When the gas-phase reaction Ga(GeH3)Cl2 → GaCl2 + GeH3 is calculated with a collision-limit estimate on ωB97M(2)//PBE0-D3(BJ) (remark: not checked against measurements), the upper-limit estimate of log10(k<sub>∞</sub> / s⁻¹) at T = 200 °C is -13.3, the upper-limit estimate of log10(k<sub>∞</sub> / s⁻¹) at T = 300 °C is -7.9 and the upper-limit estimate of log10(k<sub>∞</sub> / s⁻¹) at T = 400 °C is -4.1.
When the gas-phase reaction HfMe(OMe)3 → Hf(OMe)3 + Me is calculated with a collision-limit estimate on r2SCAN-D4//PBE0-D3(BJ) (remark: not checked against measurements), the upper-limit estimate of log10(k<sub>∞</sub> / s⁻¹) at T = 200 °C is -13.1, the upper-limit estimate of log10(k<sub>∞</sub> / s⁻¹) at T = 300 °C is -7.4 and the upper-limit estimate of log10(k<sub>∞</sub> / s⁻¹) at T = 400 °C is -3.3.
When the gas-phase reaction BiCl2(NCO) → BiCl2 + NCO is calculated with a collision-limit estimate on ωB97M(2)//PBE0-D3(BJ) (remark: not checked against measurements), the upper-limit estimate of log10(k<sub>∞</sub> / s⁻¹) at T = 200 °C is -14.0, the upper-limit estimate of log10(k<sub>∞</sub> / s⁻¹) at T = 300 °C is -8.4 and the upper-limit estimate of log10(k<sub>∞</sub> / s⁻¹) at T = 400 °C is -4.4.
We ran a collision-limit estimate on CCSD(T)//PBE0-D3(BJ) on the gas-phase reaction WOF4(NMe3) → WOF4 + NMe3 (remark: not checked against measurements) and found that its upper-limit estimate of log10(k<sub>∞</sub> / s⁻¹) at T = 200 °C is 4.8, its upper-limit estimate of log10(k<sub>∞</sub> / s⁻¹) at T = 300 °C is 7.1 and its upper-limit estimate of log10(k<sub>∞</sub> / s⁻¹) at T = 400 °C is 8.7.
When the gas-phase reaction GaCl3(AsH3) → GaCl3 + AsH3 is calculated with a collision-limit estimate on ωB97M(2)//PBE0-D3(BJ) (remark: not checked against measurements), the upper-limit estimate of log10(k<sub>∞</sub> / s⁻¹) at T = 200 °C is 11.2, the upper-limit estimate of log10(k<sub>∞</sub> / s⁻¹) at T = 300 °C is 12.2 and the upper-limit estimate of log10(k<sub>∞</sub> / s⁻¹) at T = 400 °C is 12.9.
When the gas-phase reaction SnHBr3 → SnHBr2 + Br is calculated with a collision-limit estimate on ωB97M-V//PBE0-D3(BJ) (remark: not checked against measurements), the upper-limit estimate of log10(k<sub>∞</sub> / s⁻¹) at T = 200 °C is -15.6, the upper-limit estimate of log10(k<sub>∞</sub> / s⁻¹) at T = 300 °C is -9.8 and the upper-limit estimate of log10(k<sub>∞</sub> / s⁻¹) at T = 400 °C is -5.7.
We ran a collision-limit estimate on CCSD(T)//PBE0-D3(BJ) on the gas-phase reaction TaPhF4 → TaF4 + Ph (remark: not checked against measurements) and found that its upper-limit estimate of log10(k<sub>∞</sub> / s⁻¹) at T = 200 °C is -17.9, its upper-limit estimate of log10(k<sub>∞</sub> / s⁻¹) at T = 300 °C is -11.3 and its upper-limit estimate of log10(k<sub>∞</sub> / s⁻¹) at T = 400 °C is -6.7.
When the gas-phase reaction SnMe2Cl2 → SnMeCl2 + Me is calculated with a collision-limit estimate on r2SCAN-D4//PBE0-D3(BJ) (remark: not checked against measurements), the upper-limit estimate of log10(k<sub>∞</sub> / s⁻¹) at T = 200 °C is -9.7, the upper-limit estimate of log10(k<sub>∞</sub> / s⁻¹) at T = 300 °C is -4.7 and the upper-limit estimate of log10(k<sub>∞</sub> / s⁻¹) at T = 400 °C is -1.3.
We ran a collision-limit estimate on r2SCAN-D4//PBE0-D3(BJ) on the gas-phase reaction Pb(OH) → Pb + OH (remark: not checked against measurements; spin-orbit coupling is treated only roughly) and found that its upper-limit estimate of log10(k<sub>∞</sub> / s⁻¹) at T = 200 °C is -14.9, its upper-limit estimate of log10(k<sub>∞</sub> / s⁻¹) at T = 300 °C is -9.7 and its upper-limit estimate of log10(k<sub>∞</sub> / s⁻¹) at T = 400 °C is -6.1.
When the gas-phase reaction SnMe2(OMe)2 → SnMe2(OMe) + OMe is calculated with a collision-limit estimate on ωB97M(2)//PBE0-D3(BJ) (remark: not checked against measurements), the upper-limit estimate of log10(k<sub>∞</sub> / s⁻¹) at T = 200 °C is -18.8, the upper-limit estimate of log10(k<sub>∞</sub> / s⁻¹) at T = 300 °C is -12.2 and the upper-limit estimate of log10(k<sub>∞</sub> / s⁻¹) at T = 400 °C is -7.5.
We ran a collision-limit estimate on CCSD(T)//PBE0-D3(BJ) on the gas-phase reaction ZnCl2(NCMe) → ZnCl2 + MeCN (NCMe: acetonitrile) (remark: not checked against measurements) and found that its upper-limit estimate of log10(k<sub>∞</sub> / s⁻¹) at T = 200 °C is 8.0, its upper-limit estimate of log10(k<sub>∞</sub> / s⁻¹) at T = 300 °C is 9.2 and its upper-limit estimate of log10(k<sub>∞</sub> / s⁻¹) at T = 400 °C is 10.1.
When the gas-phase reaction NiCl2(SMe2) → NiCl2 + Me2S is calculated with a collision-limit estimate on r2SCAN-D4//PBE0-D3(BJ) (remark: not checked against measurements), the upper-limit estimate of log10(k<sub>∞</sub> / s⁻¹) at T = 200 °C is 4.2, the upper-limit estimate of log10(k<sub>∞</sub> / s⁻¹) at T = 300 °C is 6.4 and the upper-limit estimate of log10(k<sub>∞</sub> / s⁻¹) at T = 400 °C is 7.9.
When the gas-phase reaction Zn(OiPr)2 → Zn(OiPr) + OiPr is calculated with a collision-limit estimate on PBE0-D3(BJ) (remark: not checked against measurements), the upper-limit estimate of log10(k<sub>∞</sub> / s⁻¹) at T = 200 °C is -17.7, the upper-limit estimate of log10(k<sub>∞</sub> / s⁻¹) at T = 300 °C is -11.1 and the upper-limit estimate of log10(k<sub>∞</sub> / s⁻¹) at T = 400 °C is -6.5.
When the gas-phase reaction Al(CF3)3 → Al(CF3)2 + CF3 is calculated with a collision-limit estimate on ωB97M(2)//PBE0-D3(BJ) (remark: not checked against measurements), the upper-limit estimate of log10(k<sub>∞</sub> / s⁻¹) at T = 200 °C is -15.2, the upper-limit estimate of log10(k<sub>∞</sub> / s⁻¹) at T = 300 °C is -9.1 and the upper-limit estimate of log10(k<sub>∞</sub> / s⁻¹) at T = 400 °C is -4.8.
We ran a collision-limit estimate on PBE0-D3(BJ) on the gas-phase reaction NbO(OEt)3 → NbO(OEt)2 + OEt (remark: not checked against measurements) and found that its upper-limit estimate of log10(k<sub>∞</sub> / s⁻¹) at T = 200 °C is -27.7, its upper-limit estimate of log10(k<sub>∞</sub> / s⁻¹) at T = 300 °C is -19.4 and its upper-limit estimate of log10(k<sub>∞</sub> / s⁻¹) at T = 400 °C is -13.6.
We ran a collision-limit estimate on CCSD(T)//PBE0-D3(BJ) on the gas-phase reaction GeMe3(OMe) → GeMe2(OMe) + Me (remark: not checked against measurements) and found that its upper-limit estimate of log10(k<sub>∞</sub> / s⁻¹) at T = 200 °C is -18.5, its upper-limit estimate of log10(k<sub>∞</sub> / s⁻¹) at T = 300 °C is -12.1 and its upper-limit estimate of log10(k<sub>∞</sub> / s⁻¹) at T = 400 °C is -7.5.
We ran a collision-limit estimate on ωB97M-V//PBE0-D3(BJ) on the gas-phase reaction TaF5(C2H4) → TaF5 + C2H4 (remark: not checked against measurements) and found that its upper-limit estimate of log10(k<sub>∞</sub> / s⁻¹) at T = 200 °C is 12.5.
When the gas-phase reaction CoI(CO)4 → CoI(CO)3 + CO is calculated with a collision-limit estimate on ωB97M(2)//PBE0-D3(BJ) (remark: not checked against measurements; far from the other functionals; a ground state's spin is unsure), the upper-limit estimate of log10(k<sub>∞</sub> / s⁻¹) at T = 200 °C is -3.5, the upper-limit estimate of log10(k<sub>∞</sub> / s⁻¹) at T = 300 °C is 0.4 and the upper-limit estimate of log10(k<sub>∞</sub> / s⁻¹) at T = 400 °C is 3.2.
When the gas-phase reaction SiMe3Cl → SiMe2Cl + Me is calculated with a collision-limit estimate on ωB97M-V//PBE0-D3(BJ) (remark: not checked against measurements), the upper-limit estimate of log10(k<sub>∞</sub> / s⁻¹) at T = 200 °C is -24.8, the upper-limit estimate of log10(k<sub>∞</sub> / s⁻¹) at T = 300 °C is -17.2 and the upper-limit estimate of log10(k<sub>∞</sub> / s⁻¹) at T = 400 °C is -11.8.
When the gas-phase reaction Si(CH2Ph)Cl3 → SiCl3 + CH2Ph is calculated with a collision-limit estimate on CCSD(T)//PBE0-D3(BJ) (remark: not checked against measurements), the upper-limit estimate of log10(k<sub>∞</sub> / s⁻¹) at T = 200 °C is -17.7, the upper-limit estimate of log10(k<sub>∞</sub> / s⁻¹) at T = 300 °C is -11.1 and the upper-limit estimate of log10(k<sub>∞</sub> / s⁻¹) at T = 400 °C is -6.5.
We ran a collision-limit estimate on PBE0-D3(BJ) on the gas-phase reaction Co(acac)(C4H6) → Co(acac) + butadiene (C4H6: butadiene, acac: acetylacetonato) (remark: not checked against measurements; a ground state's spin is unsure) and found that its upper-limit estimate of log10(k<sub>∞</sub> / s⁻¹) at T = 200 °C is -2.6, its upper-limit estimate of log10(k<sub>∞</sub> / s⁻¹) at T = 300 °C is 1.3 and its upper-limit estimate of log10(k<sub>∞</sub> / s⁻¹) at T = 400 °C is 3.9.
We ran a collision-limit estimate on ωB97M-V//PBE0-D3(BJ) on the gas-phase reaction HfF4(PMe3) → HfF4 + PMe3 (remark: not checked against measurements) and found that its upper-limit estimate of log10(k<sub>∞</sub> / s⁻¹) at T = 200 °C is 8.1, its upper-limit estimate of log10(k<sub>∞</sub> / s⁻¹) at T = 300 °C is 9.8 and its upper-limit estimate of log10(k<sub>∞</sub> / s⁻¹) at T = 400 °C is 11.0.
We ran a collision-limit estimate on r2SCAN-D4//PBE0-D3(BJ) on the gas-phase reaction AsH → As + H (remark: not checked against measurements) and found that its upper-limit estimate of log10(k<sub>∞</sub> / s⁻¹) at T = 200 °C is -15.9, its upper-limit estimate of log10(k<sub>∞</sub> / s⁻¹) at T = 300 °C is -10.5 and its upper-limit estimate of log10(k<sub>∞</sub> / s⁻¹) at T = 400 °C is -6.7.
When the gas-phase reaction [LuH3]2 → 2 LuH3 is calculated with a collision-limit estimate on ωB97M-V//PBE0-D3(BJ) (remark: not checked against measurements), the upper-limit estimate of log10(k<sub>∞</sub> / s⁻¹) at T = 200 °C is -7.7, the upper-limit estimate of log10(k<sub>∞</sub> / s⁻¹) at T = 300 °C is -3.0 and the upper-limit estimate of log10(k<sub>∞</sub> / s⁻¹) at T = 400 °C is 0.3.